DFT results

Within ωB97M-V//ωB97X-D3(BJ), gaseous InMe2(PMe3) (name: dimethyl(trimethylphosphine)indium) (remark: not checked against measurements) is found to have an adiabatic IP of 4.77 eV.